Formula, Space group, Theory, Result
KAgTcBr6, P-31c, r²SCAN+rVV10, in-plane (ab) electron effective mass 4.8 mₑ; effective electron mass in the c direction 22 mₑ
ordered Sn0.25Ge0.75Se, Pm, r²SCAN+rVV10, calculated Eg (direct) 1.10 eV; calculated band gap with SOC 0.93 eV